First-principles data

HfZrO4 (Pc), Au on Hf's site, net spin 0 μB at charge -1 and 1 μB at charge -2
functional: r2SCAN
remark: the host also self-traps holes; such barriers missed their lab check, and real ones can be far lower
hole capture barrier Eb (classical, CCD, initial charge state q = -2): 0.47 eV
Marcus barrier for valence-band hole capture by the -2 charge state: 0.31 eV

BN (F-43m), vanadium (V, which isn't a vacancy) on B's site, net spin 2 μB at charge 0 and 3 μB at charge -1
functional: HISS
remark: from an extrapolated curve; such barriers missed their lab check, and real ones can be far lower
Eb,n (classical, CC diagram, q = 0 before capture): 0.02 eV

rutile TiO2 (P42/mnm, #136), Mg_{Ti} center, net magnetization 1 μB (q = -1), 0 μB (q = -2)
functional: HSE06
remark: one charge is never the lowest (negative U); depends on the cell's size; the host also self-traps holes; from an extrapolated curve; such barriers missed their lab check, and real ones can be far lower
hole capture barrier Eb (classical, CCD, initial charge state q = -2): 0.22 eV
Marcus barrier for valence-band hole capture by the -2 charge state: 0.21 eV

4H-SiC, (As_{Si}–H_{i}) defect complex, at a hexagonal (h) Si lattice site, total spin moment 0 μB in the +2 charge state and 1 μB in the +1 charge state, a metastable rather than ground state in the +1 charge state
functional: r2SCAN
remark: a lower electronic state was found; one charge is never the lowest (negative U); the pair isn't bound at some charges; one vibration describes it poorly; such barriers missed their lab check, and real ones can be far lower
hole capture barrier Eb (classical, CCD, initial charge state q = +1): 0.19 eV